Simulation summary

r²SCAN+D4 run on Ti2Sb3S4 [P-1] finished: mean atomic volume = 25 Å³ per atom
r²SCAN run on Cu7Si2 [C2/c] finished: magnetic moment per atom = 0.0 μB per atom
r²SCAN run on Al4CuFe3 [P4/mmm] finished: bulk modulus B = 128 GPa
r²SCAN+rVV10 run on ZnInSbTe [Pmn21] finished: bulk modulus B = 47 GPa
r²SCAN run on Be3Ac4O9 [P212121] finished: heat of formation = -3.3 eV/atom
r²SCAN run on Ru4SrO12 [P2/m] finished: heat of formation = -1.2 eV/atom
HSE run on Ca8Ga12O27 [Amm2] finished: theoretical smallest direct gap = 4.19 eV, theoretical energy gap including spin-orbit interaction = 4.19 eV, theoretical density = 3.55 g/cm3, formation energy with respect to competing phases = 31 meV atom⁻¹
r²SCAN run on Ni2TiUH6 [Amm2] finished: mean atomic volume = 8 Å³ per atom
GGA-PBEsol run on Ni4Ga3Al [Im-3m] finished: mean atomic volume = 12 Å³ per atom
r²SCAN run on Al2RuCo [Fm-3m] finished: current spin polarization (I_maj − I_min)/(I_maj + I_min) = 0.00 %, ωp,min over all directions = 5.21 eV, max. eigenvalue of the ωp tensor = 5.21 eV, resistivity–mean free path product = 12.9 10⁻¹⁶ Ω m², minimum ρλ over the transport axes = 12.9 10⁻¹⁶ Ω m², ρλ along the worst axis = 12.9 10⁻¹⁶ Ω m²
r²SCAN run on La10Mg4Sn5O30 [P-1] (remark: the magnetic order is undecided) finished: largest atomic magnetic moment = 0.49 Bohr magnetons, magnetisation μ0M = 0.00 T, magnetic energy difference ΔE = E_other − EFM (lowest-energy other order) = 0.0 meV per magnetic atom
r²SCAN run on Co7Si18 [C2/m] finished: mean atomic volume = 13 Å³ per atom
r²SCAN run on Al4ZnMgAs4Te2 [Pmn21] finished: shear modulus = 32 GPa, Young's modulus = 81 GPa
rev-vdW-DF2 run on Y4C2Se [R-3m] finished: interlayer slip barrier per unit area = 8.72 meV/Å^2, sliding energy barrier (higher value if there are two interlayer gaps) = 8.72 meV/Å^2
HSE run on GaIn2BAs4 [I-4] finished: magnetic moment per atom = 0.0 μB per atom
the study of doping limits (r²SCAN+rVV10, against HSE06's band edges) run on SrRbSb [P4/nmm] finished: p-type Fermi level limit above Ev = 1.01 eV, CBM energy minus n-type Fermi-level pinning energy = -0.31 eV